DFT results

Au₃Ag₂Zn₂ (C2/m) by MACE-MPA-0 (machine-learned potential) → bulk modulus 95 GPa
Al4PAs3 (I-42m), neutral Al-on-As antisite (site 2 of 2), 64-atom cell, from the pure elements by r2SCAN meta-GGA → defect formation energy 4.28 eV
(100)-oriented LuCuO₃ surface (Pnma), 12.2 Å film by r2SCAN+D3(BJ)-ATM → ionization potential 6.22 eV
Hf₂PtS₄Se₂ (P3m1), Pt_Hf⁰ defect (next to 6 S), 36-atom cell, from the pure elements by LAK (remark: doubtful: it includes the strain energy of another functional's geometry) → defect formation energy 4.88 eV